First-principles data

- Sc₂AlN₃, (001)-oriented film, ~13 Å thick, outermost Sc replaced by Ga: DFT-PBE calculated band gap 0.41 eV
- (112̄0)-oriented ordered AlP₀.₅As₀.₅ surface in R3m, 7.9-Å-thick slab: HSEsol calculated band gap 1.92 eV